Simulation summary

Compound & Space group & Case & Method & Remark & Result \\
\hline
Ag$_4$Al$_5$(001) surface & P-1, #2 & 13.5 Å thick layer & HSEsol & doubtful & D(E) averaged from about 0.2 eV below to about 0.2 eV above E$_F$ 0.270 states/eV per atom \\
hcp Au & P63/mmc & (11-20) surface, 4.3 Å film & r²SCAN & doubtful & D(E) averaged from about 0.2 eV below to about 0.2 eV above E$_F$ 0.357 states/eV per atom \\
RuBiAs(010) surface & P2$_1$/c, #14 & 9.7 Å thick layer & SG4 & - & D(E) averaged from about 0.2 eV below to about 0.2 eV above E$_F$ 0.475 states/eV per atom \\
Nb$_4$NiP(101) surface & P4/mcc, #124 & 3.8 Å thick layer & PBEsol & - & D(E) averaged from about 0.2 eV below to about 0.2 eV above E$_F$ 0.982 states/eV per atom \\
Nb3VN4 & P3m1 & (11-20) surface, 7.8 Å film & r²SCAN+SOC & - & D(E) averaged from about 0.2 eV below to about 0.2 eV above E$_F$ 0.387 states/eV per atom \\
Au$_2$Ag$_3$Zn$_6$(100) surface & C2/m, #12 & 12.5 Å thick layer & LDA & - & D(E) averaged from about 0.2 eV below to about 0.2 eV above E$_F$ 0.294 states/eV per atom \\
IrCu(100) surface & C2/m, #12 & 17.1 Å thick layer & r²SCAN & - & D(E) averaged from about 0.2 eV below to about 0.2 eV above E$_F$ 1.145 states/eV per atom \\
Ir$_2$Co$_3$(110) surface & I4/mmm, #139 & 5.6 Å thick layer & PBEsol & - & D(E) averaged from about 0.2 eV below to about 0.2 eV above E$_F$ 1.641 states/eV per atom; spin polarization ratio near the Fermi energy -26.76 %; maximum site-projected spin moment 1.853 μB \\